Relaxed structures from a DFT study of P in place of N at the 180° domain wall on (21-30) in wurtzite GaN

They can include metastable forms and reference structures, such as a clean host or a free molecule. Learned potentials proposed many of the starting structures, and made any amorphous part.

The defect with the wall at one place (Ga108N107P), relaxed in r2SCAN+rVV10:
216
Lattice="10.3488 0 0 0 8.4054 0 -0.0001 2.9988 28.1843" pbc="T T T"
N 2.78 0.247 0.392
N 7.954 0.247 0.394
Ga 4.754 0.262 0.4
Ga 9.929 0.263 0.4
N 0.192 2.032 0.742
Ga 2.168 2.015 0.745
N 5.365 2.032 0.743
Ga 7.341 2.015 0.745
N 2.775 5.66 1.441
N 7.949 5.66 1.441
Ga 4.754 5.664 1.452
Ga 9.928 5.664 1.45
Ga 2.146 7.445 1.745
Ga 7.319 7.444 1.745
N 0.208 7.453 1.753
N 5.381 7.452 1.757
Ga 4.731 2.652 2.446
Ga 9.905 2.653 2.443
N 2.79 2.654 2.452
N 7.964 2.654 2.452
N 0.204 4.443 2.796
Ga 2.146 4.449 2.79
N 5.378 4.443 2.799
Ga 7.32 4.449 2.789
N 2.785 8.055 3.482
Ga 4.731 8.058 3.489
N 7.959 8.055 3.481
Ga 9.905 8.059 3.482
N 0.199 1.449 3.826
Ga 2.146 1.446 3.833
N 5.373 1.449 3.832
Ga 7.32 1.446 3.832
N 2.785 5.05 4.525
Ga 4.732 5.049 4.529
N 7.96 5.05 4.524
Ga 9.907 5.05 4.524
N 0.2 6.851 4.852
Ga 2.149 6.852 4.862
N 5.373 6.85 4.864
Ga 7.321 6.851 4.86
N 2.786 2.05 5.561
Ga 4.734 2.048 5.563
N 7.96 2.049 5.56
Ga 9.908 2.049 5.554
N 0.199 3.846 5.899
Ga 2.147 3.849 5.907
N 5.373 3.847 5.908
Ga 7.321 3.848 5.905
N 2.787 7.454 6.594
Ga 4.734 7.452 6.596
N 7.96 7.454 6.591
Ga 9.908 7.457 6.576
N 0.199 0.848 6.934
Ga 2.148 0.848 6.944
N 5.373 0.846 6.946
Ga 7.321 0.847 6.942
N 2.786 4.448 7.639
Ga 4.734 4.447 7.639
N 7.96 4.448 7.635
Ga 9.909 4.447 7.627
N 0.204 6.247 7.939
Ga 2.15 6.25 7.975
N 5.372 6.249 7.977
Ga 7.318 6.249 7.969
Ga 4.734 1.447 8.678
N 7.959 1.447 8.674
N 2.787 1.45 8.677
Ga 9.909 1.454 8.661
Ga 2.145 3.25 9.026
N 5.373 3.247 9.023
Ga 7.323 3.247 9.02
N 0.197 3.252 9.015
Ga 9.91 6.856 9.648
Ga 4.731 6.85 9.707
N 7.962 6.85 9.697
N 2.787 6.851 9.706
N 0.202 8.642 10.024
N 5.371 8.647 10.063
Ga 7.318 8.645 10.053
Ga 2.151 8.65 10.058
Ga 4.726 3.846 10.754
N 7.967 3.848 10.753
N 2.778 3.85 10.762
Ga 9.916 3.859 10.752
N 0.203 5.675 11.026
N 5.377 5.643 11.081
Ga 7.311 5.644 11.072
Ga 2.158 5.659 11.106
Ga 9.914 9.251 11.742
N 2.785 9.247 11.795
Ga 4.728 9.247 11.797
N 7.963 9.243 11.785
N 0.205 2.615 12.095
N 5.375 2.641 12.125
Ga 7.308 2.634 12.113
Ga 2.156 2.645 12.152
Ga 9.831 6.381 12.672
N 2.873 6.271 12.807
Ga 4.805 6.263 12.823
N 7.901 6.266 12.807
Ga 2.153 8.037 13.181
N 0.2 8.105 13.158
N 5.374 8.073 13.201
Ga 7.308 8.066 13.185
Ga 9.832 3.011 13.849
N 2.875 3.201 13.876
Ga 4.804 3.215 13.887
N 7.907 3.189 13.873
Ga 2.428 5.046 14.239
N 5.409 5.04 14.233
Ga 7.369 5.033 14.242
P 0.225 5.036 14.254
N 2.777 8.632 14.933
Ga 4.715 8.646 14.947
N 7.979 8.616 14.93
Ga 9.918 8.589 14.952
Ga 2.17 2.03 15.238
N 0.19 1.955 15.277
N 5.363 2.014 15.271
Ga 7.329 1.992 15.258
N 7.873 5.646 16.017
N 2.888 5.69 15.984
Ga 4.843 5.678 15.982
Ga 9.839 5.743 16.192
Ga 2.173 7.422 16.315
Ga 7.325 7.444 16.314
N 5.371 7.474 16.319
N 0.19 7.479 16.389
Ga 5.433 2.639 17.108
N 7.406 2.607 17.099
Ga 0.248 2.665 17.098
N 2.227 2.658 17.083
Ga 2.873 4.42 17.446
N 4.855 4.416 17.463
Ga 7.964 4.375 17.492
N 9.938 4.4 17.552
Ga 0.282 8.096 18.208
N 2.255 8.064 18.156
Ga 5.431 8.063 18.169
N 7.415 8.051 18.16
Ga 8.05 9.832 18.471
Ga 2.864 9.856 18.453
N 4.802 9.851 18.478
N 9.986 9.872 18.491
Ga 0.285 5.044 19.207
Ga 5.454 5.046 19.178
N 7.388 5.048 19.196
N 2.229 5.052 19.159
Ga 2.87 6.85 19.507
N 4.811 6.84 19.517
Ga 8.045 6.843 19.512
N 9.99 6.846 19.528
Ga 0.282 10.467 20.222
N 2.229 10.456 20.198
Ga 5.456 10.455 20.21
N 7.403 10.452 20.205
Ga 2.867 3.847 20.551
N 4.812 3.845 20.558
Ga 8.044 3.841 20.567
N 9.99 3.849 20.588
N 2.229 7.449 21.244
Ga 5.458 7.448 21.248
N 7.404 7.447 21.246
Ga 0.282 7.451 21.26
N 4.816 9.248 21.587
Ga 8.04 9.249 21.588
Ga 2.866 9.251 21.581
N 9.99 9.251 21.593
Ga 0.282 4.449 22.305
Ga 5.453 4.446 22.287
N 7.4 4.448 22.291
N 2.229 4.451 22.282
N 4.816 6.247 22.628
Ga 8.041 6.248 22.631
N 9.989 6.249 22.637
Ga 2.868 6.25 22.627
Ga 5.452 9.85 23.322
Ga 0.278 9.851 23.327
N 2.228 9.852 23.317
N 7.402 9.851 23.322
Ga 2.869 3.246 23.66
N 4.815 3.245 23.666
Ga 8.043 3.245 23.666
N 9.989 3.244 23.677
N 2.228 6.848 24.358
N 7.402 6.847 24.36
Ga 0.281 6.852 24.363
Ga 5.455 6.85 24.357
Ga 2.869 8.645 24.696
N 4.815 8.647 24.704
Ga 8.043 8.644 24.699
N 9.99 8.648 24.707
Ga 0.28 3.847 25.406
Ga 5.454 3.846 25.4
N 2.223 3.853 25.39
N 7.396 3.853 25.393
Ga 2.869 5.645 25.743
N 4.81 5.642 25.736
Ga 8.043 5.644 25.745
N 9.984 5.642 25.74
N 2.219 9.249 26.429
N 7.392 9.249 26.431
Ga 0.28 9.258 26.444
Ga 5.454 9.257 26.442
Ga 2.846 11.038 26.736
N 4.825 11.041 26.748
Ga 8.02 11.037 26.739
N 9.999 11.041 26.751
Ga 0.258 6.282 27.445
N 2.234 6.265 27.446
Ga 5.432 6.282 27.444
N 7.407 6.264 27.447
Ga 2.845 8.034 27.788
N 4.82 8.05 27.795
Ga 8.019 8.034 27.788
N 9.994 8.05 27.795

The defect with the wall at one place (Ga108N107P), relaxed in r2SCAN+rVV10:
216
Lattice="10.3488 0 0 0 8.4054 0 -0.0001 2.9988 28.1843" pbc="T T T"
N 2.782 0.247 0.393
N 7.955 0.247 0.393
Ga 4.757 0.263 0.401
Ga 9.93 0.263 0.4
N 0.194 2.032 0.741
Ga 2.17 2.015 0.745
N 5.368 2.033 0.742
Ga 7.343 2.015 0.744
N 2.776 5.66 1.441
N 7.95 5.66 1.44
Ga 4.755 5.664 1.452
Ga 9.93 5.664 1.45
Ga 2.147 7.444 1.745
Ga 7.32 7.444 1.744
N 0.209 7.453 1.753
N 5.383 7.453 1.758
Ga 4.732 2.652 2.446
Ga 9.906 2.653 2.443
N 2.791 2.654 2.452
N 7.965 2.654 2.451
N 0.205 4.443 2.796
Ga 2.147 4.449 2.79
N 5.379 4.443 2.799
Ga 7.321 4.449 2.789
N 2.786 8.055 3.482
Ga 4.731 8.058 3.489
N 7.959 8.055 3.48
Ga 9.906 8.059 3.482
N 0.199 1.449 3.826
Ga 2.146 1.446 3.833
N 5.373 1.45 3.832
Ga 7.32 1.446 3.831
N 2.785 5.049 4.526
Ga 4.731 5.049 4.529
N 7.96 5.05 4.524
Ga 9.906 5.05 4.524
N 0.199 6.851 4.851
Ga 2.148 6.852 4.863
N 5.372 6.85 4.865
Ga 7.321 6.851 4.86
N 2.785 2.049 5.562
Ga 4.733 2.048 5.562
N 7.959 2.049 5.559
Ga 9.907 2.049 5.553
N 0.198 3.845 5.9
Ga 2.146 3.848 5.908
N 5.372 3.847 5.908
Ga 7.32 3.848 5.905
N 2.785 7.454 6.596
Ga 4.732 7.452 6.596
N 7.958 7.454 6.591
Ga 9.906 7.456 6.575
N 0.197 0.848 6.933
Ga 2.146 0.848 6.944
N 5.371 0.846 6.946
Ga 7.319 0.847 6.941
N 2.784 4.447 7.641
Ga 4.731 4.447 7.639
N 7.957 4.448 7.635
Ga 9.906 4.446 7.628
N 0.201 6.247 7.938
Ga 2.148 6.249 7.976
N 5.369 6.249 7.978
Ga 7.315 6.249 7.969
N 2.783 1.45 8.677
Ga 4.731 1.447 8.677
N 7.956 1.448 8.673
Ga 9.906 1.455 8.66
Ga 2.141 3.249 9.028
N 5.37 3.247 9.025
Ga 7.32 3.248 9.02
N 0.194 3.251 9.016
Ga 9.906 6.856 9.647
N 2.783 6.849 9.709
Ga 4.727 6.849 9.708
N 7.957 6.85 9.696
N 0.198 8.642 10.022
Ga 2.147 8.649 10.057
N 5.367 8.647 10.062
Ga 7.314 8.646 10.051
N 2.773 3.848 10.765
Ga 4.721 3.847 10.755
N 7.963 3.848 10.754
Ga 9.912 3.86 10.753
N 0.199 5.676 11.025
N 5.371 5.643 11.084
Ga 7.305 5.645 11.072
Ga 2.153 5.657 11.11
Ga 9.908 9.251 11.739
N 2.779 9.244 11.794
Ga 4.722 9.247 11.794
N 7.959 9.245 11.781
N 0.201 2.613 12.096
N 5.37 2.639 12.126
Ga 7.304 2.635 12.117
Ga 2.153 2.642 12.158
Ga 9.826 6.38 12.671
N 2.866 6.267 12.815
Ga 4.801 6.261 12.83
N 7.894 6.27 12.806
Ga 2.148 8.037 13.182
N 0.194 8.107 13.157
N 5.369 8.076 13.199
Ga 7.303 8.074 13.184
Ga 9.828 3.014 13.845
N 2.866 3.188 13.883
Ga 4.8 3.216 13.884
N 7.896 3.183 13.877
Ga 2.416 5.035 14.239
N 5.395 5.043 14.244
Ga 7.362 5.034 14.233
P 0.207 5.046 14.262
N 2.771 8.629 14.931
Ga 4.712 8.64 14.941
N 7.968 8.629 14.926
Ga 9.911 8.579 14.95
N 0.201 1.957 15.3
Ga 2.145 2.03 15.278
N 5.374 2.02 15.3
Ga 7.306 2.009 15.303
N 7.896 5.645 16.026
N 2.87 5.65 16.027
Ga 4.794 5.655 16.018
Ga 9.812 5.708 16.239
Ga 2.165 7.418 16.305
Ga 7.316 7.449 16.296
N 5.356 7.46 16.309
N 0.178 7.464 16.381
N 7.962 2.645 16.995
N 2.761 2.656 16.995
Ga 4.738 2.672 16.997
Ga 9.938 2.666 16.996
N 0.185 4.423 17.448
Ga 2.167 4.436 17.353
N 5.363 4.426 17.376
Ga 7.32 4.398 17.369
N 2.25 8.049 18.149
N 7.41 8.049 18.143
Ga 0.281 8.095 18.195
Ga 5.431 8.072 18.154
Ga 2.845 9.823 18.496
N 4.819 9.841 18.494
Ga 8.029 9.815 18.498
N 10 9.853 18.514
N 2.257 5.058 19.201
Ga 5.435 5.059 19.212
N 7.418 5.051 19.197
Ga 0.284 5.054 19.262
Ga 2.88 6.844 19.505
Ga 8.048 6.839 19.498
N 4.817 6.852 19.513
N 9.99 6.85 19.526
Ga 0.286 10.464 20.217
N 2.228 10.459 20.209
Ga 5.461 10.455 20.199
N 7.402 10.456 20.206
Ga 2.878 3.846 20.552
N 4.818 3.84 20.561
Ga 8.046 3.846 20.552
N 9.987 3.84 20.592
N 2.234 7.453 21.242
Ga 5.465 7.456 21.247
N 7.41 7.451 21.238
Ga 0.287 7.457 21.259
Ga 2.873 9.25 21.59
Ga 8.047 9.249 21.589
N 4.821 9.253 21.588
N 9.994 9.254 21.597
Ga 0.288 4.448 22.31
N 2.234 4.448 22.286
Ga 5.461 4.447 22.29
N 7.406 4.448 22.286
Ga 2.872 6.25 22.624
N 4.821 6.248 22.623
Ga 8.045 6.249 22.623
N 9.994 6.249 22.633
Ga 0.283 9.852 23.328
N 2.233 9.853 23.322
Ga 5.457 9.851 23.321
N 7.407 9.852 23.32
Ga 2.874 3.247 23.663
N 4.82 3.246 23.667
Ga 8.047 3.247 23.663
N 9.993 3.244 23.678
N 2.232 6.848 24.357
N 7.406 6.847 24.355
Ga 0.285 6.853 24.361
Ga 5.459 6.851 24.354
Ga 2.874 8.645 24.698
N 4.82 8.648 24.703
Ga 8.047 8.645 24.697
N 9.993 8.648 24.708
Ga 0.284 3.847 25.407
Ga 5.458 3.847 25.401
N 2.226 3.854 25.392
N 7.4 3.853 25.392
Ga 2.873 5.645 25.742
N 4.814 5.643 25.735
Ga 8.047 5.645 25.742
N 9.988 5.643 25.738
N 2.222 9.249 26.43
N 7.396 9.249 26.429
Ga 0.284 9.258 26.444
Ga 5.458 9.257 26.441
Ga 2.85 11.037 26.738
N 4.829 11.042 26.748
Ga 8.023 11.037 26.737
N 10.002 11.041 26.751
Ga 0.261 6.283 27.445
N 2.237 6.265 27.446
Ga 5.435 6.283 27.443
N 7.41 6.265 27.445
Ga 2.848 8.034 27.788
Ga 8.022 8.034 27.787
N 9.996 8.05 27.795
N 4.823 8.051 27.795
